DFT results

compound & symmetry & functional & remark & enthalpy of mixing ΔH$_{mix}$ from the Fm-3m end members ZrN and VN [meV atom⁻¹] \\
\hline
zirconium vanadium nitride ZrVN$_2$ & P4/mmm & DFT (PBEsol) & doubtful: two programs disagree under PBEsol & 152.2 \\